one Xe atom on free-standing graphene with a ten-atom hole (two fused rings) whose 8 rim atoms each carry one H, permeation TS by r²SCAN+rVV10 → pore dilation, mean in-plane movement of the nearest H atoms away from the guest 0.08 Å
one H2S molecule on monolayer h-BN (free-standing) with a triangular 9-atom pore formed by removing six B and three N, one H per rim atom on all 9 rim atoms, permeation TS by r²SCAN+rVV10 → pore expansion (mean in-plane displacement of the nearest atoms away from the guest) 0.03 Å